Computed values

- polar orthorhombic HfO2 in Pca21, substitutional Bi on the Hf site: r²SCAN Bi–O nearest-neighbour bond length for charge +1 2.08 Å, displacement of Bi from the lattice site in charge state +1 0.04 Å
- HfZrO4 in Cmmm, Bi on Zr's site: HSE06 Bi–O nearest-neighbour bond length for charge +1 2.08 Å, displacement of Bi from the lattice site in charge state +1 0.00 Å
- hexagonal La2O3 in P-3m1, substitutional Bi on the La site: HSE06 (remark: this charge state isn't settled) Bi–O nearest-neighbour bond length for charge +2 2.11 Å, displacement of Bi from the lattice site in charge state +2 0.24 Å, Bi–O nearest-neighbour bond length for charge 0 2.20 Å, displacement of Bi from the lattice site in charge state 0 0.13 Å, Bi–O nearest-neighbour bond length for charge -3 2.23 Å, displacement of Bi from the lattice site in charge state -3 0.55 Å
- wurtzite ZnO in P63mc, Bi on Zn's site: DD-RSH-CAM (remark: this charge state isn't settled) Bi–O nearest-neighbour bond length for charge +3 1.96 Å, displacement of Bi from the lattice site in charge state +3 0.07 Å, Bi–O nearest-neighbour bond length for charge +2 2.08 Å, displacement of Bi from the lattice site in charge state +2 0.00 Å